DFT results

short-circuited Ru(0001)/Pca2_1-ZrO<sub>2</sub>(001)/Ru(0001) heterostructure, monodomain layer 8 cation planes thick, abrupt junctions, hcp Ru strained to be commensurate with it, P taken as the difference from cubic fluorite by PBEsol on r2SCAN+rVV10 geometries (remark: the same calculation in r2SCAN+rVV10 missed its lab check; the electrode is strained by up to 5.5%; includes any change in the interface's bonding) => change in electron Schottky barrier height on polarization reversal (P away from minus toward the electrode) -0.44 eV
(001)-oriented polar orthorhombic Hf<sub>0.5</sub>Zr<sub>0.5</sub>O<sub>2</sub> (space group Pca2_1) between short-circuited titanium-terminated TiN(111) electrodes, 8 cation planes thick, ordered alloy, rock-salt TiN strained to fit the film, single domain, polarization counted from cubic fluorite, with Si in place of all the outermost cations at its top interface, at the top electrode by RPBE on r2SCAN+rVV10 geometries (remark: the same calculation in r2SCAN+rVV10 missed its lab check; an interface reacted; includes any change in the interface's bonding) => change in electron Schottky barrier height on polarization reversal (P away from minus toward the electrode) 1.06 eV
zero-bias junction of w-ZnO(0001) with Zr-terminated ZrN(111) on both sides, t = 8 cation layers, B1 ZrN strain-matched to the film, single-domain state by PBEsol with a finer k-mesh on r2SCAN+rVV10 geometries (remark: the same calculation in r2SCAN+rVV10 missed its lab check; an interface reacted; sensitive to the k-mesh; a band edge is near the Fermi level in r2SCAN+rVV10, so carriers may spill into the film; includes any change in the interface's bonding) => change in electron Schottky barrier height on polarization reversal (P away from minus toward the electrode) -0.20 eV
short-circuited Mo(110)/Pca2_1-Hf<sub>0.5</sub>Zr<sub>0.5</sub>O<sub>2</sub>(001)/Mo(110) heterostructure, 8 cation planes thick, ordered alloy, bcc Mo strained to fit the film, abrupt single-domain model, polarization counted from cubic fluorite, with 1/6 O added for each outermost cation at its top interface, at the top electrode by LDA on r2SCAN+rVV10 geometries (remark: the same calculation in r2SCAN+rVV10 missed its lab check; includes any change in the interface's bonding) => change in electron Schottky barrier height on polarization reversal (P away from minus toward the electrode) -0.22 eV
a shorted capacitor of wurtzite Al0.67Sc0.33N (0001) between Pt(111) electrodes, 8 cation planes thick, ordered alloy with zigzag chains of the rarer cation, fcc Pt strained to fit the film, abrupt single-domain model, with Ti in place of the metal of the electrode's first plane at its top interface, at the bottom electrode by PBEsol with a finer k-mesh on r2SCAN+rVV10 geometries (remark: the same calculation in r2SCAN+rVV10 missed its lab check; an electrode reconstructed; includes any change in the interface's bonding) => change in electron Schottky barrier height on polarization reversal (P away from minus toward the electrode) -0.55 eV
short-circuited Mo(110)/Pca2_1-ZrO<sub>2</sub>(001)/Mo(110) heterostructure, 8 cation planes thick, bcc Mo strained to fit the film, abrupt single-domain model, polarization counted from cubic fluorite, with 1 O added for each outermost cation at its top interface, at the bottom electrode by LDA on r2SCAN+rVV10 geometries (remark: the same calculation in r2SCAN+rVV10 missed its lab check; includes any change in the interface's bonding) => change in electron Schottky barrier height on polarization reversal (P away from minus toward the electrode) 0.01 eV
a shorted capacitor of wurtzite Al0.67Sc0.33N (0001) on Mo(110) and under Ru(0001), 8 cation planes thick, ordered alloy with zigzag chains of the rarer cation, bcc Mo and hcp Ru strained to fit the film, abrupt single-domain model, at the top electrode by LDA on r2SCAN+rVV10 geometries (remark: the same calculation in r2SCAN+rVV10 missed its lab check; includes any change in the interface's bonding) => change in electron Schottky barrier height on polarization reversal (P away from minus toward the electrode) -0.06 eV
a shorted capacitor of tetragonal (P4mm) PbZr0.5Ti0.5O3 (001) between Cr(001) electrodes, 16 cation planes thick, ending in (Zr,Ti)O2 below and PbO above, ordered alloy, bcc Cr strained to fit the film, abrupt single-domain model, at the top electrode by spin-polarized r2SCAN+rVV10 on geometries relaxed without spin (remark: the same calculation in r2SCAN+rVV10 missed its lab check; sensitive to spin; carriers spilled into the film in r2SCAN+rVV10, so barriers and fields reflect a pinned band edge, not the interface; electrons in the film probably pin an interface's barrier; includes any change in the interface's bonding) => change in electron Schottky barrier height on polarization reversal (P away from minus toward the electrode) 0.08 eV